Calculated properties

a single gas-phase pair of neutral S and Pb atoms (b = 0 trajectory on the lowest electronic state found, as a function of relative translational energy) was studied in scalar-relativistic ωB97M-V (remark: not checked against measurements), where its minimum internuclear distance at a collision energy of 300 eV equals 0.855 Å, its minimum internuclear distance at a collision energy of 1000 eV equals 0.614 Å and its minimum internuclear distance at a collision energy of 3000 eV equals 0.428 Å.
a single gas-phase pair of neutral Te and I atoms (b = 0 trajectory on the lowest electronic state found, as a function of relative translational energy) was studied in scalar-relativistic Hartree-Fock (remark: not checked against measurements), where its minimum internuclear distance at a collision energy of 1000 eV equals 0.751 Å and its minimum internuclear distance at a collision energy of 3000 eV equals 0.537 Å.
an isolated pair of neutral C and Pt atoms (lowest electronic state found, head-on collision, by centre-of-mass energy) was studied in scalar-relativistic MP2 (remark: not checked against measurements), where its minimum internuclear distance at a collision energy of 300 eV equals 0.651 Å, its minimum internuclear distance at a collision energy of 1000 eV equals 0.448 Å and its minimum internuclear distance at a collision energy of 3000 eV equals 0.2986 Å.
a single gas-phase pair of neutral Tl and Bi atoms (b = 0 trajectory on the lowest electronic state found, as a function of relative translational energy) was studied in scalar-relativistic r2SCAN (remark: not checked against measurements; lacks spin-orbit coupling, which matters here), where its minimum internuclear distance at a collision energy of 1 eV equals 2.252 Å, its minimum internuclear distance at a collision energy of 3 eV equals 2.108 Å, its minimum internuclear distance at a collision energy of 10 eV equals 1.868 Å, its minimum internuclear distance at a collision energy of 30 eV equals 1.620 Å and its minimum internuclear distance at a collision energy of 100 eV equals 1.339 Å.
Within scalar-relativistic r2SCAN, a single gas-phase pair of neutral V and Ru atoms (b = 0 trajectory on the lowest electronic state found, as a function of relative translational energy) (remark: not checked against measurements) is found to have a minimum internuclear distance at a collision energy of 300 eV of 0.795 Å, a minimum internuclear distance at a collision energy of 1000 eV of 0.592 Å and a minimum internuclear distance at a collision energy of 3000 eV of 0.4087 Å.
a single gas-phase pair of neutral Mn and Fe atoms (b = 0 trajectory on the lowest electronic state found, as a function of relative translational energy) was studied in scalar-relativistic CCSD(T) (remark: not checked against measurements; less sure, as one determinant describes the pair poorly), where its minimum internuclear distance at a collision energy of 3 eV equals 1.731 Å and its minimum internuclear distance at a collision energy of 10 eV equals 1.321 Å.
an isolated pair of neutral Cr and Hg atoms (lowest electronic state found, head-on collision, by centre-of-mass energy) was studied in scalar-relativistic LDA (remark: not checked against measurements), where its minimum internuclear distance at a collision energy of 1000 eV equals 0.650 Å and its minimum internuclear distance at a collision energy of 3000 eV equals 0.4677 Å.
Within scalar-relativistic PBE0, an isolated pair of neutral Fe and Ir atoms (lowest electronic state found, head-on collision, by centre-of-mass energy) (remark: not checked against measurements; lacks spin-orbit coupling, which matters here) is found to have a minimum internuclear distance at a collision energy of 1 eV of 1.704 Å, a minimum internuclear distance at a collision energy of 3 eV of 1.632 Å, a minimum internuclear distance at a collision energy of 10 eV of 1.479 Å, a minimum internuclear distance at a collision energy of 30 eV of 1.283 Å and a minimum internuclear distance at a collision energy of 100 eV of 1.061 Å.
Within scalar-relativistic Hartree-Fock, a single gas-phase pair of neutral F and Lu atoms (b = 0 trajectory on the lowest electronic state found, as a function of relative translational energy) (remark: not checked against measurements) is found to have a minimum internuclear distance at a collision energy of 1 eV of 1.448 Å, a minimum internuclear distance at a collision energy of 3 eV of 1.403 Å, a minimum internuclear distance at a collision energy of 10 eV of 1.292 Å, a minimum internuclear distance at a collision energy of 30 eV of 1.120 Å, a minimum internuclear distance at a collision energy of 100 eV of 0.888 Å and a minimum internuclear distance at a collision energy of 300 eV of 0.688 Å.
a single gas-phase pair of neutral Si and Xe atoms (b = 0 trajectory on the lowest electronic state found, as a function of relative translational energy) was studied in scalar-relativistic CCSD(T) (remark: not checked against measurements), where its minimum internuclear distance at a collision energy of 1 eV equals 2.345 Å, its minimum internuclear distance at a collision energy of 3 eV equals 2.074 Å, its minimum internuclear distance at a collision energy of 10 eV equals 1.756 Å, its minimum internuclear distance at a collision energy of 30 eV equals 1.457 Å, its minimum internuclear distance at a collision energy of 100 eV equals 1.110 Å and its minimum internuclear distance at a collision energy of 300 eV equals 0.819 Å.
a single gas-phase pair of neutral Ni and Lu atoms (b = 0 trajectory on the lowest electronic state found, as a function of relative translational energy) was studied in scalar-relativistic MP2 (remark: not checked against measurements; less sure, as one determinant describes the pair poorly; far from CCSD(T), as second order isn't enough), where its minimum internuclear distance at a collision energy of 30 eV equals 1.256 Å.
the isolated neutral Pd–Pd diatomic system (b = 0 trajectory on the lowest electronic state found, as a function of relative translational energy) was studied in scalar-relativistic r2SCAN (remark: not checked against measurements), where its minimum internuclear distance at a collision energy of 1 eV equals 1.932 Å, its minimum internuclear distance at a collision energy of 3 eV equals 1.827 Å, its minimum internuclear distance at a collision energy of 10 eV equals 1.642 Å, its minimum internuclear distance at a collision energy of 30 eV equals 1.430 Å, its minimum internuclear distance at a collision energy of 100 eV equals 1.168 Å and its minimum internuclear distance at a collision energy of 300 eV equals 0.926 Å.
Within scalar-relativistic ωB97M-V, a single gas-phase pair of neutral Ba and Hf atoms (b = 0 trajectory on the lowest electronic state found, as a function of relative translational energy) (remark: not checked against measurements) is found to have a minimum internuclear distance at a collision energy of 1000 eV of 0.750 Å and a minimum internuclear distance at a collision energy of 3000 eV of 0.554 Å.
a single gas-phase pair of neutral Nb and Sb atoms (b = 0 trajectory on the lowest electronic state found, as a function of relative translational energy) was studied in scalar-relativistic PBE0 (remark: not checked against measurements), where its minimum internuclear distance at a collision energy of 1 eV equals 2.021 Å, its minimum internuclear distance at a collision energy of 3 eV equals 1.934 Å, its minimum internuclear distance at a collision energy of 10 eV equals 1.758 Å, its minimum internuclear distance at a collision energy of 30 eV equals 1.521 Å, its minimum internuclear distance at a collision energy of 100 eV equals 1.224 Å and its minimum internuclear distance at a collision energy of 300 eV equals 0.951 Å.
Within scalar-relativistic Hartree-Fock, an isolated pair of neutral Cr and Ru atoms (lowest electronic state found, head-on collision, by centre-of-mass energy) (remark: not checked against measurements) is found to have a minimum internuclear distance at a collision energy of 3000 eV of 0.4135 Å.
an isolated pair of neutral P and Tc atoms (lowest electronic state found, head-on collision, by centre-of-mass energy) was studied in scalar-relativistic Hartree-Fock (remark: not checked against measurements), where its minimum internuclear distance at a collision energy of 1 eV equals 1.940 Å, its minimum internuclear distance at a collision energy of 3 eV equals 1.778 Å, its minimum internuclear distance at a collision energy of 10 eV equals 1.533 Å, its minimum internuclear distance at a collision energy of 30 eV equals 1.292 Å, its minimum internuclear distance at a collision energy of 100 eV equals 1.020 Å and its minimum internuclear distance at a collision energy of 300 eV equals 0.778 Å.